DFT results

| Formula | Case | Method | Remark | ΔE_mix vs. isostructural 2D Al₄TeSeS₂ and 2D Ga₄TeSeS₂ [meV atom⁻¹] |
|---|---|---|---|---|
| AlGa7Te2Se2S4 | sheet | DFT-PBEsol | doubtful: it includes the strain energy of another functional's geometry | 5.203 |